First-principles data

## low-density amorphous InGaZnO4 (4.75 g/cm³), O atom (neighbours Ga at 1.84 Å (which has 4 O), Ga at 1.88 Å (3 O), Ga at 1.94 Å (4 O); 2.72 Å from the defect) at an O vacancy (charge +1; the missing O was bonded to 2 In and 1 Ga; nearest metals Ga at 1.8 Å, In at 2.3 Å, In at 2.6 Å, Zn at 2.7 Å and Ga at 3.1 Å)
HSE06 on r²SCAN geometries results
remark: not checked against measurements; a learned potential made the glass; this form is never the stable one in HSE06
isotropic ¹⁷O hyperfine constant a_iso: -62.6 MHz
principal ¹⁷O HFCC (smallest in magnitude): -51.5 MHz
intermediate-magnitude principal component of the oxygen-17 hyperfine interaction: -52.0 MHz
largest-magnitude ¹⁷O A-tensor principal component: -84.4 MHz